Computed values

At the r²SCAN level, the (110) surface of Au3Sn2Ge2 (C2/m) (11.3 Å film) shows a surface formation energy of 0.5 J m-2. At the HSE level, a Ni-for-Pt substitution (NiPt) (10-fold site) in Pt2MoSi3 (Pmc21, orthorhombic) (1-in-8 replacement) shows a ΔE_sub of 0.7 eV. According to SOGGA, ZnMnF4 (P21/c, monoclinic) (remark: not the ground state; doubtful: it includes the strain energy of another functional's geometry) has a heat of formation of -2.2 eV/atom. According to GGA-PBEsol, half-Heusler RhZrSb has a speed of sound (longitudinal, polycrystalline) of 5.330 km/s, a polycrystalline shear wave velocity of 2.830 km/s and an elastic Debye temperature θD of 344.8 K.